DFT results

With HSE06, we obtain for double perovskite Ca2CrWO6 a theoretical least direct gap of 1.04 eV, a density of 6.06 g/cm³ and an energy above competing phases of 59 meV/atom.